First-principles data

Hf$_{2}$TiSiO$_{8}$ (I$\bar{4}$m2), -2.4% uniaxial strain along [110] | optB88-vdW | calculated bandgap 3.58 eV
Y$_{3}$AlN$_{4}$ (R$\bar{3}$m) | GGA-PBE | calculated bandgap 0.41 eV
BiScO3 (P3m1) | rSCAN | calculated bandgap 1.67 eV
Mo$_{2}$SSe$_{2}$Te (P3m1), +4.5% shear strain between [11-20] and [0001] | GW (G₀W₀@PBE) (remark: doubtful) | calculated bandgap 0.95 eV